Simulation summary

SevenNet-0 (machine-learned potential) run on ordered In₀.₅Al₀.₅As₀.₇₅P₀.₂₅ (#160) finished: E_form = -0.37 eV atom⁻¹